Simulation summary

| formula | space group | theory | result |
|---|---|---|---|
| AgCsSSe₂Zr | P2₁/m | r²SCAN+rVV10 | m*_h,b 0.37 m₀; m*_h (∥ [101]) 1.2 m₀; hole mass along an axis tilted 5° from [10−1] 13 m₀ |
| NpRb₂S₆Sc₂ | C2/m | r²SCAN+rVV10 | m*_h,b 3.6 m₀; a-axis hole mass m_h,a 7.7 m₀ |
| 12H-Ba₆Mn₂Na₂O₁₇Ru₂ | - | r²SCAN+U | hole effective mass in the ab plane 8.2 m₀ |
| Na₂Ge(OH)₆ (sodium hexahydroxogermanate(IV)) | R-3 | r²SCAN+rVV10 | hole effective mass in the ab plane 7.0 m₀; hole eff. mass (c direction) 9.6 m₀ |
| CsPbYO3 | P21/m | r²SCAN+rVV10 | effective mass of holes along c* 0.91 m₀; m*_h,b 3.8 m₀; a-axis hole mass m_h,a 4.9 m₀ |
| GeKS₄Y | P2₁ | r²SCAN+rVV10 | m*_h,b 0.34 m₀; hole effective mass at 8° from the a axis 4.1 m₀; hole eff. mass (8° from ab-plane normal) 12 m₀ |
| AcCu₂GaS₄ | I222 | r2SCAN meta-GGA | m*_h,b 0.38 m₀; hole eff. mass (c direction) 0.66 m₀; a-axis hole mass m_h,a 0.75 m₀ |
| Br₉Cr₂NaRb₃ | P-3m1 | r²SCAN+U+rVV10 | hole effective mass in the ab plane 1.9 m₀; hole eff. mass (c direction) 2.8 m₀ |